DFT results

HSE06 predicts that Al on Si's site next to a vacancy of Si in 4H-SiC [P63mc] (remark: Al_Si–v_Si(-4) may not be converged; Al_Si–v_Si can rearrange into a lower defect) has a transition level (4-/3-) above Ev of 3.03 eV and a transition level (4-/3-) below Ec of 0.11 eV.
r2SCAN gives the (100) surface plane of Cu5Cr2O10 [P-1] (outermost layer Cu, subsurface O) a scalar surface stress ½ Tr f (positive if tensile) of 0.2 N/m.
r2SCAN+rVV10 gives the (001) surface plane of C7H14Ag2N4S2 [P-1] (outermost layer N, subsurface AgC) an out-of-plane displacement of outer nitrogen atoms (positive away from the slab centre) of -0.79 angstrom.
HSE06 gives a Ti self-interstitial (Ti_i) in α-Y2TiO5 (remark: further charges may be stable) a transition level (3+/4+) above Ev of 2.45 eV, a transition level (3+/4+) below Ec of 2.73 eV, a triple donor level (2+/3+) above Ev of 3.29 eV, a triple donor level (2+/3+) below Ec of 1.90 eV, a double donor level (+/2+) above Ev of 4.02 eV and a double donor level (+/2+) below Ec of 1.17 eV.